When Al<sub>2</sub>As<sub>6</sub>Ga<sub>3</sub>In (space group No. 8) is calculated with DFT (LDA) (remark: doubtful: it includes the strain energy of another functional's geometry), the energy of mixing from InGaAs2 and AlGaAs2 in the R3m structure is -2.395 meV/atom.
We ran MACE-MPA-0 (machine-learned potential) on AlAs<sub>4</sub>Ga<sub>2</sub>In (space group No. 6) and found that its energy of mixing from InGaAs2 and AlGaAs2 in the R3m structure is 8.587 meV/atom.